Computed values

r²SCAN+rVV10 predicts that dicobalt hexacarbonyl tert-butylacetylene adsorbed on Ir(111), with a quarter layer of O in fcc hollows (2×2) (intact molecule, surface coverage 0.98 nm^-2) (remark: at best metastable, as a reacted form is lower in r2SCAN+rVV10) has a Bader charge on the adsorbate (net, positive for electron loss) of -0.13 e and an adsorption-induced work function change of -0.78 eV.